According to r2SCAN, intermetallic Fe2RhPt3 (Cmmm) has an elastic constant (C44) of 93.8 GPa, an elastic constant (C55) of 111 GPa and an elastic constant (C66) of 141 GPa.
At the r2SCAN+rVV10 level, C13H10O4S2 (P21/m) shows an electrons per atom (filled shells, S 3p) of 2.7 and a band centre from the valence band top (filled shells, S 3p) of -4.92 eV.
According to r2SCAN, hafnium titanium indium carbide (HfTiInC) (P63mc) has a mean interband ε2 from 800 to 2500 nm of 23.
At the r2SCAN+rVV10 level, rubidium zinc chloride (RbZnCl3) (Cmc21) shows a volume of 27.4 Å³/atom.
At the r2SCAN level, intermetallic FeRh4ZnAl2 (P4/mmm) shows an electrons per atom (filled shells, Fe 3d) of 6.4, a band centre from the Fermi level (filled shells, Fe 3d) of -3.94 eV, an electrons per atom (filled shells, Rh 4d) of 8.5, a band centre from the Fermi level (filled shells, Rh 4d) of -2.84 eV, an electrons per atom (filled shells, Zn 3d) of 10 and a band centre from the Fermi level (filled shells, Zn 3d) of -7.21 eV.
At the r2SCAN+rVV10 level, C10H15CuN3O4 (P-1) shows a mean Bader basin volume (N) of 14.5 Å³, a mean Bader basin volume (H) of 6.2 Å³, a mean Bader basin volume (Cu) of 9.4 Å³, a mean Bader basin volume (C) of 8.7 Å³ and a mean Bader basin volume (O) of 15.4 Å³.
At the r2SCAN+rVV10 level, COSCl2 (P21/c) shows a field gradient Vzz (S) of -29.1 ×10²¹ V/m², a field gradient's asymmetry (S) of 0.97, a quadrupole coupling size (S) of 48.8 MHz and a highest NQR line (S) of 28.0 MHz.
At the r2SCAN level, intermetallic Tm4RhIn (F-43m) shows an electrons per atom (filled shells, Tm 5d) of 2.0, a band centre from the Fermi level (filled shells, Tm 5d) of -1.76 eV, an electrons per atom (filled shells, Rh 4d) of 8.4, a band centre from the Fermi level (filled shells, Rh 4d) of -2.84 eV, an electrons per atom (filled shells, In 5s) of 1.1 and a band centre from the Fermi level (filled shells, In 5s) of -5.95 eV.
According to r2SCAN+rVV10, La4Bi2SbP (P2/m) has a states at Fermi level with spin-orbit coupling of 0.14 per eV per atom.
According to r2SCAN+U, rubidium zinc molybdenum fluoride (RbZnMoF6) (Imma) has a mean spins with what they induce (Mo) of 3 μB.
According to r2SCAN + SOC, Cs3Cd2SnCl9 (P-3m1) has a valence spin splitting of 0.00 meV, a valence spin splitting coefficient α of 0.00 eV Å, a conduction spin splitting of 0.00 meV and a conduction spin splitting coefficient α of 0.00 eV Å.
According to r2SCAN, chalcopyrite BeSiAs2 (I-42d) has a highest NQR line (As) of 70.2 MHz.
At the HSE06 level, lead protactinium chloride (PbPaCl6) (C2/m) shows a theoretical least direct gap of 3.09 eV.
According to HSE06, LaBiO2S (P21/m) has a theoretical band gap of 3.40 eV.
At the HSE06 level, rubidium lithium vanadium selenide (Rb2LiVSe4) (Fddd) shows a theoretical least direct gap of 2.07 eV and a theoretical band gap with spin-orbit coupling of 2.06 eV.
According to HSE06, sodium manganese vanadium oxide (NaMnVO4) (Pnma) has a sizes of the largest moments within atomic spheres (Mn) of 4.16 μB.